DFT-HSE06 predicts that Mg at the Si position paired with C at the O position in low quartz (SiO2) (charge 0, spin 1, about C1 symmetry, nucleus: O with 2 Si at 1.61 to 1.62 Å, 2.84 Å from the atom with the most spin) (remark: the ground state is unsure) has a p-projected spin magnetization within the atom's PAW sphere of 0.029 electrons.
DFT-HSE06 predicts that Mg on Si's site next to a vacancy of N in beta-Si3N4 (space group P63/m) (charge 0, spin 1/2, on the N site with 3 Si at a mean 1.73 Å, about Cs symmetry, nucleus: N with 3 Si at 1.69 to 1.76 Å, 1.69 Å from the atom with the most spin, mean of 2 alike) (remark: this charge is never the stable one) has a p-projected spin magnetization within the atom's PAW sphere of 0.018 electrons.
DFT-HSE06 predicts that Sc at the Hf position in baddeleyite-type HfO2 (charge 0, spin 1/2, about C1 symmetry, nucleus: O with 2 Hf at 2.14 to 2.23 Å and 1 Sc at 2.19 Å, with the most spin) (remark: a lower, rearranged state exists) has a p-projected spin magnetization within the atom's PAW sphere of 0.657 electrons.